LDA on r2SCAN geometries predicts that shear displacement of 1/2[1-11] across the (110) slip plane in cubic intermetallic IrAl (space group Pm-3m, cubic) (under 3% compressive strain along the plane's normal, counting the work against that constant stress) (remark: not checked against measurements) has a fault energy after the whole slip (relaxed only along the normal) of 1847 mJ/m².
RPBE on r2SCAN geometries predicts that shear displacement of 1/6[11-2] across the (111) slip plane in cubic nickel silicide (Ni3Si) (space group Pm-3m, cubic) (between atomic planes 2.00 Å apart) (remark: not checked against measurements) has a fault energy after the whole slip (relaxed only along the normal) of 604 mJ/m².